First-principles data

r2SCAN+U run on Mg₁₄ZnVO₁₆ in #47 (remark: without LO-TO splitting) finished: highest optical phonon frequency at Γ = 635 cm^-1
r2SCAN run on Cs2LiIr(CN)6 in Fm-3m (remark: has imaginary modes; without LO-TO splitting) finished: highest optical phonon frequency at Γ = 2242 cm^-1